Simulation summary

LAK run on 3R-NbSe2, +1% biaxial strain in the (0001) plane, other dimensions held finished: density of states within about 0.2 eV of the Fermi energy = 0.946 states/eV per atom, Fermi velocity averaged over the Fermi surface = 2.218 10⁵ m/s
GW (G₀W₀@PBE) run on Cu3TaSe4 (P-43m) finished: calculated electronic band gap = 0.8 eV [experiment: band gap = 2.35 eV (sulvanite)]
DFT-r2SCAN run on K2SCl4I2 (I4/m) finished: cell volume per atom = 31 Å³ per atom
DFT-r2SCAN run on AuCu5Sn2 (Amm2) finished: ΔHf = 0.0 eV/atom
MACE-MPA-0+D3(BJ) (machine-learned potential) run on InAl2B2N5 (Imm2), +3% uniaxial strain along [001], other dimensions held finished: frequency of the lowest Γ-point optical mode (negative values denote imaginary frequencies) = 116.6 cm-1
SG4 run on Cu4Zr2Se5S (Cm) finished: calculated electronic band gap = 0.2 eV
PBEsol+DMFT run on Ta2CrTiMn2 (C2/m) finished: largest persistent d-electron local moment in the paramagnet = 0.825 μB, maximum short-time (τ = 0) d-shell moment = 2.206 μB, quasiparticle mass enhancement = 1.651
DFT-r2SCAN run on TiPdCoGa (F-43m) finished: density of states within about 0.2 eV of the Fermi energy = 0.337 states/eV per atom, Fermi velocity averaged over the Fermi surface = 3.622 10⁵ m/s, spin polarization near the Fermi level = 47.13 %, maximum site-projected spin moment = 1.649 μB
DFT-r2SCAN run on Cd4BeSeTe4 (I-4m2) finished: electron effective mass m* = 0.12 m0
DFT-HSE06 run on W5Pb (Cmmm) finished: density of states within about 0.2 eV of the Fermi energy = 0.566 states/eV per atom
MACE-MPA-0 (machine-learned potential) run on InGaNAs (R3m), -1% biaxial strain in the (0001) plane finished: elastic strain energy = 1.392 meV per atom, mean in-plane stress σ∥ (positive = tensile) = -1.143 GPa
DFT-PBEsol run on BaYbB2O6 (R-3) finished: C44 = 25.51 GPa, isotropic Poisson ratio (VRH) = 0.340, longitudinal wave speed cL in a polycrystal = 4.710 km/s, speed of sound (shear waves, polycrystal) = 2.319 km/s, θD^el = 323.8 K
r2SCAN+D3(BJ) run on Sn3SeS5 (R3), -2.25% uniaxial strain along [11-20], other dimensions held finished: avg. NN distance rNN = 2.556 Å, shortest bond length from Sn to its first coordination sphere = 2.541 Å, first-shell Sn bond distance (max.) = 2.679 Å
Stillinger-Weber (force field) run on Cd3Zn3SeTe5 (P3m1), +3% uniaxial strain along [0001] (remark: without LO-TO splitting) finished: ω_max(Γ) = 288 cm-1
GFN1-xTB (tight binding) run on In2Ga3P4As (R3m) finished: frequency of the lowest Γ-point optical mode (negative values denote imaginary frequencies) = 27.52 cm-1
DFT-r2SCAN run on BaMgZnSe3 (Cmcm) finished: ΔHf = -1.5 eV/atom
DFT-r2SCAN run on YSc2Pd3 (P4/mmm) finished: ΔHf = -0.9 eV/atom
r2SCAN+D3(BJ)+SOC run on V3B2 (P4/mbm) finished: density of states within about 0.2 eV of the Fermi energy = 0.326 states/eV per atom
DFT-PBEsol run on Ta3Ti5 (P4/mmm) (remark: doubtful: it relaxed to a cell whose proportions differ from the given one's by over 8%) finished: ΔHf = 0.1 eV/atom
DFT-HSE06 run on In2Al2P3As (R3m), -1.5% biaxial strain in the (0001) plane finished: frequency of the lowest Γ-point optical mode (negative values denote imaginary frequencies) = 42.48 cm-1
DFT-r2SCAN run on ZnCdCu4O6 (Pmm2) (remark: without LO-TO splitting) finished: ω_max(Γ) = 557 cm-1
HSE06+D3(BJ) run on LaIBr2 (Cmc2_1), +2% uniaxial strain along [100], other dimensions held (remark: without LO-TO splitting) finished: ω_max(Γ) = 163 cm-1
r2SCAN+D3(BJ)-ATM run on BaZrO3 (R-3) finished: total (electronic + ionic) dielectric constant = 15 [experiment: BaZrO3 (perovskite, Pm-3m): static permittivity = 43 (298 K)]
DFT-r2SCAN run on MgZn2O3 (P3m1), +3% biaxial strain in the (0001) plane finished: (0001) out-of-plane strain = -2.267 %